We ran HSE06 on In3NAsSb (Cm) (remark: doubtful: it includes the strain energy of another functional's geometry) and found that its energy relative to the Cm ordering with 33% unlike pairs is -1.970 meV atom⁻¹.

When SiSbTe3 (Cm) (63% unlike-species pairs, Cm ordering) is calculated with vdW-DF-cx (remark: doubtful: it includes the strain energy of another functional's geometry), the energy relative to the Cm ordering with 33% unlike pairs is -4.543 meV atom⁻¹.